{"compound": "L12 LiAu3", "method": "DFT-r2SCAN", "theoretical band gap [eV]": 0.0}
{"compound": "GeBiSbTe4", "space_group": "C2/m", "system": "+2% biaxial strain parallel to (001)", "method": "DFT-PBE", "theoretical band gap [eV]": 0.0, "measured": "unstrained GeBiSbTe4 (trigonal, R-3m): band gap 0.2 eV"}